Calculated properties

r2SCAN+rVV10 gives a loss peak (mostly the scissor of NH2 bonded to Si) in the infrared difference spectrum (after less before, reacting groups only, field normal to the surface, 20 cm-1 line width) of the step N-H* + Ru(EtCp)(dmpd) → N-Ru(EtCp)* + Hdmpd (dmpd = 2,4-dimethylpentadienyl) on β-phase Si₃N₄ (0001) surface with areal densities of 6.0 NH₂/nm² and 6.0 NH/nm² (slab model with a cell area of 1.5 nm²) (remark: not checked against measurements; the product may have lower forms) an IR intensity loss per cell (equivalent single line of the same peak height) of 92 km/mol. r2SCAN+rVV10 gives a loss peak (mostly the C-H stretch of CH2 bonded to C and three Ru; the higher in wavenumber of 2 such) in the infrared difference spectrum (after less before, reacting groups only, field normal to the surface, 20 cm-1 line width) of the step Et* + H* → C2H6 (earlier: C2H6 dissociates at a bond to H) on clean Ru(0001) (slab model with a cell area of 1.0 nm²) (remark: not checked against measurements; the product may have lower forms) an IR intensity loss per cell (equivalent single line of the same peak height) of 1.9 km/mol. r2SCAN+rVV10 predicts that a loss peak (mostly the O-H stretch of hydrogen-bonded OH bonded to Si) in the infrared difference spectrum (after less before, reacting groups only, field normal to the surface, 20 cm-1 line width) of the step O-MoOCl3* + H → O-MoOCl2* + HCl (earlier: MoOCl4 binds at O-H and loses Cl as HCl) on OH-terminated α-cristobalite SiO₂(101) with 4.9 single Si-OH groups per nm² (slab model with a cell area of 1.6 nm²) (remark: not checked against measurements; the product may have lower forms) has an IR intensity loss per cell (equivalent single line of the same peak height) of 130 km/mol. r2SCAN+rVV10 predicts that a loss peak (mostly the C-H stretch of CH3 bonded to C; the higher in wavenumber of 2 such) in the infrared difference spectrum (after less before, reacting groups only, field normal to the surface, 20 cm-1 line width) of the step Et* → CH2=CH2* + H* (earlier: Et is adsorbed alone) on clean Mo(110) (slab model with a cell area of 1.1 nm²) (remark: not checked against measurements; the product may have lower forms) has an IR intensity loss per cell (equivalent single line of the same peak height) of 6.9 km/mol. r2SCAN+rVV10 predicts that a loss peak (mostly the Ge-H stretch of GeH bonded to three Ge) in the infrared difference spectrum (after less before, reacting groups only, field normal to the surface, 20 cm-1 line width) of the step PH3(g) → PH2* + H* (at two bonded surface atoms (bare Ge and bare Ge)) on otherwise hydrogen-terminated Ge(110) surface (slab model with a cell area of 1.4 nm²) (remark: not checked against measurements; the product may have lower forms) has an IR intensity loss per cell (equivalent single line of the same peak height) of 17 km/mol. r2SCAN+rVV10 predicts that a loss peak (mostly the antisymmetric Si-H stretch of SiH2 bonded to two Ge) in the infrared difference spectrum (after less before, reacting groups only, field normal to the surface, 20 cm-1 line width) of the step SiH2* → SiH* + H* (bridging neighbouring atoms of two dimers in one row (Ge and Ge)) on otherwise clean Si(001)-2×1, with its top layer of Ge (2.4 nm² cell) (remark: not checked against measurements; the product may have lower forms) has an IR intensity loss per cell (equivalent single line of the same peak height) of 36 km/mol. r2SCAN+rVV10 predicts that a loss peak (mostly the antisymmetric C-H stretch of CH3 bonded to Si) in the infrared difference spectrum (after less before, reacting groups only, field normal to the surface, 20 cm-1 line width) of the step O-SiMe3* + TiCl4 → O-TiCl3* + SiMe3Cl (earlier: SiMe3(NMe2) binds at O-H and loses NMe2 as HNMe2) on hydroxylated (0001) surface of α-Al₂O₃ at a bridging OH coverage of 15.3 nm⁻² (slab model with a cell area of 1.4 nm²) (remark: not checked against measurements; the product may have lower forms) has an IR intensity loss per cell (equivalent single line of the same peak height) of 30 km/mol.